Q: What does r2SCAN give for CaCdSn (space group P-62m)?
A: The density of states at the Fermi energy is 0.11 per eV per atom.